InGa2AlSb2As2 [Cm] by SevenNet-l3i5 (machine-learned potential) -> longitudinal sound velocity vl (polycrystalline) 3.912 km s⁻¹, shear sound speed (polycrystalline) 2.074 km s⁻¹, Debye temperature from elastic constants 226.7 K